Computed values

| formula | space group | case | theory | remark | result | measured |
|---|---|---|---|---|---|---|
| Ca3Li2Zn2P4 | P-3m1 | - | HSE06 | - | electron effective mass m* 0.21 m_0 | - |
| In2Ga3P3Se3 | Pmm2 | - | SCAN+rVV10 | - | directional harmonic mean hole mass ⟨1/mh*⟩⁻¹ 0.522 m_0 | - |
| TaRh | P2/m | - | HSE06 | doubtful: it includes the strain energy of another functional's geometry | formation energy from the elements -0.59 eV/atom | - |
| Hf2N | P-3m1 | - | WC | - | density of electronic states g(E) within roughly 0.2 eV on either side of the Fermi level 0.812 states/eV per atom; ⟨vF⟩ 3.057 10⁵ m/s | - |
| La3In2Ge | P-3m1 | - | optPBE-vdW | - | theoretical bandgap 0.00 eV | - |
| Sr3PbSe4 | P4/mmm | - | PBEsol | without LO-TO splitting | highest-frequency Γ mode without LO–TO splitting 156 cm-1 | - |
| Mg2Cd3Se3Te2 | R3m | -3.6% uniaxial strain along [0001] | SevenNet-0 (machine-learned potential) | without LO-TO splitting | highest-frequency Γ mode without LO–TO splitting 286 cm-1 | - |
| Pt | P63/mmc | - | LDA | - | density of electronic states g(E) within roughly 0.2 eV on either side of the Fermi level 1.704 states/eV per atom; ⟨vF⟩ 3.443 10⁵ m/s; energy relative to fcc 29.74 meV per atom | - |
| Ge2SiC | P-4m2 | +0.75% uniaxial strain along [110] | PET-OMat-S (machine-learned potential) | - | volume 16.8 A^3/atom | - |
| MnTiF6 | P-1 | - | PBEsol | - | total magnetic moment per atom 0.00 μ_B/atom | - |
| CsRbGeBrCl3 | Imm2 | - | PET-MAD-S 1.6 (machine-learned potential) | - | volume 34.7 A^3/atom | - |
| ScTi | Pmma | - | PET-OMAD-S (machine-learned potential) | - | compression modulus 67 GPa | - |
| Sc2AgZn | Cmcm | - | PET-OMat-S (machine-learned potential) | - | formation energy from the elements -0.34 eV/atom | - |
| MgNi2Zn3 | P6/mmm | - | HSE06 | - | elastic tensor component C33 213.8 GPa; elastic tensor component C44 48.43 GPa; VRH Poisson's ratio 0.302; longitudinal sound speed in the polycrystalline material 5.033 km/s; polycrystalline shear wave velocity 2.683 km/s; Debye temperature (elastic) 366.0 K | - |
| Hf3C2N | I4/mmm | - | SevenNet-l3i5 (machine-learned potential) | - | modulus of rigidity (Hill average) 155.9 GPa; E_VRH 388.4 GPa; elastic tensor component C11 457.2 GPa; elastic tensor component C12 181.9 GPa; elastic tensor component C13 132.4 GPa; elastic tensor component C33 486.0 GPa | - |
| MgCd2WO6 | R3 | - | PET-MAD-S 1.6 (machine-learned potential) | - | volume 11.6 A^3/atom | - |
| In3Al2P5 | I-4m2 | - | r2SCAN | - | polycrystalline shear wave velocity 3.219 km/s; Debye temperature (elastic) 372.8 K | - |
| Mg4ZnO5 | I4/mmm | at 3 GPa | PBEsol | - | lowest zone-center optical phonon frequency (negative if imaginary) 130.8 cm-1; mean κ_lat (T = 300 K) 23.52 W/(m·K); κL (⊥ c, 300 K) 26.38 W/(m·K); isotopically pure lattice thermal conductivity κ_pure at 300 K, averaged over x, y and z 24.75 W/(m·K) | - |
| orthorhombic B19 TiNi | - | - | PBEsol | doubtful: it relaxed to a cell whose proportions differ from the given one's by over 8%; without LO-TO splitting | highest-frequency Γ mode without LO–TO splitting 265 cm-1 | - |
| Ag5Pb | R32 | - | SevenNet-0 (machine-learned potential) | - | elastic tensor component C44 13.98 GPa; VRH Poisson's ratio 0.409; longitudinal sound speed in the polycrystalline material 2.911 km/s; polycrystalline shear wave velocity 1.143 km/s; Debye temperature (elastic) 142.5 K | - |
| Y2S3 | Fddd | - | r2SCAN | - | lowest zone-center optical phonon frequency (negative if imaginary) 53.22 cm-1; mean clamped-ion dielectric constant 5.359; direction-averaged n(0) 2.315 | Y2S3 (P21/m): refractive index = 2.61 (at 589 nm) |
| Mo2CuRh | Pmm2 | - | PBEsol | - | lowest zone-center optical phonon frequency (negative if imaginary) 99.49 cm-1; electron-phonon coupling strength λ 0.554; mean free path of electrons at 300 K 4.595 nm | - |
| MgCdZnS3 | P63mc | - | PBEsol | - | direction-averaged n(0) 2.329 | - |
| YCu3Zn2 | Cmmm | - | PET-MAD-S 1.6 (machine-learned potential) | - | lowest zone-center optical phonon frequency (negative if imaginary) 76.83 cm-1 | - |